DFT results

Cs5AgSe3 in P-62m, hexagonal | HSE06+D3(BJ) | theoretical Eg 1.66 eV
CsCl-type ScAg(110), 9.7 Å film | PW91 | specific surface energy 1.25 J/m2
Fe2CoNi(010) in Cm, monoclinic, 7.5 Å film | LDA | net magnetization 1.94 μ_B/atom
CaF2-type CoSi2(111), 12.3 Å film | PBE | near-Fermi-level density of states (DOS, window half-width ≈ 0.2 eV) 0.520 states/eV per atom
ordered Al0.25In0.75P in P-43m, cubic | PBE | bulk modulus B 66 GPa
nisbite (NiSb2), (010) surface plane, 6.3 Å film | r²SCAN+rVV10 | vacuum work function 4.52 eV
rock-salt CdS(001) in Fm-3m, cubic, 13.5 Å film | LDA | specific surface energy 0.48 J/m2
ordered W0.75Mo0.25SeS in Pm, monoclinic | r²SCAN+rVV10 | theoretical Eg 0.87 eV